When Cr2PdTe6 in P-31m (uniaxial [11-20] strain of +1%) is calculated with r2SCAN+rVV10, the net magnetization is 0.60 Bohr magnetons per atom. When RbVBr3 in P63/mmc is calculated with PBEsol0, the net magnetization is 0.60 Bohr magnetons per atom.